Computed values

[DFT (PBEsol)] Sc-doped wurtzite GaN with Sc on 25% of cation sites, film orientation (0001), +3% biaxial strain, single quasi-random Ga36Sc12N48 supercell, mono-domain (remark: not checked against measurements): elastic stiffness C11 = 254 GPa, elastic stiffness C12 = 107 GPa, elastic stiffness C13 = 103 GPa, elastic stiffness C33 = 197 GPa, elastic stiffness C44 = 87 GPa
[DFT-LDA] Y-doped wurtzite Al0.67Sc0.33N with Y on 8.33% of cation sites, film orientation (0001), -3% biaxial strain, single quasi-random Al28Sc16Y4N48 supercell, mono-domain (remark: not checked against measurements): elastic stiffness C11 = 285 GPa, elastic stiffness C12 = 164 GPa, elastic stiffness C13 = 136 GPa, elastic stiffness C33 = 243 GPa, elastic stiffness C44 = 70 GPa